Computed values

diffusion of the interstitial C along the coincidence interface of C54 TiSi2(001) with Ru(0001), matched at 1:3 surface cells, rotated by 29.9°, Ru strained by 2% and 1.4%, with a the shortest axis and c the longest by DFT-PBEsol (remark: the same calculation in r2SCAN missed its lab check; an idealized interface) -> defect formation energy at the boundary minus that of the same defect in bulk TiSi2 -0.68 eV
diffusion of the pair of substitutional Sn and a vacancy on Si sites along the (011) twin boundary in C54 TiSi2, with a the shortest axis and c the longest by DFT-r2SCAN (remark: not checked against measurements) -> defect formation energy at the boundary minus that of the same defect in bulk TiSi2 -0.98 eV
diffusion of the interstitial C along the coincidence interface of C54 TiSi2(001) with bcc Ta(110), matched at 6:15 surface cells, rotated by 10.7°, Ta strained by 1.6% and 0.2%, with a the shortest axis and c the longest by RPBE (remark: the same calculation in r2SCAN missed its lab check; an idealized interface; the defect probably lies lower away from the interface) -> defect formation energy at the boundary minus that of the same defect in bulk TiSi2 -3.13 eV
diffusion of the pair of substitutional S and a vacancy on Si sites along the coherent interface of C54 TiSi2(001) with O-terminated α-quartz SiO2(0001), 0.1° twist, 1:1 matching of 2D unit cells, -2.9% and -3.4% strain on the SiO2 side, axes a, b, c in order of increasing length by DFT-r2SCAN (remark: this method missed its lab check; an idealized interface) -> defect formation energy at the boundary minus that of the same defect in bulk TiSi2 -2.81 eV